First-principles data

We ran r2SCAN+rVV10 on a slab model of the orthorhombic Pca21 ZrO2 (111) surface (free-standing, 3 cation layers) (4 adsorbed H2O per face in a 46 Å² cell, negative face given 1 H⁺ taken from the positive face, polar direction c) (remark: not checked against measurements) and found that its diagonal component of the surface stress tensor along the 7.17 Å cell edge (tension positive) is 1.04 N/m, its surface stress component perpendicular to the 7.17 Å axis (positive in tension) is 0.70 N/m and its unsigned shear surface stress along the cell's 7.17 Å side is 0.03 N/m.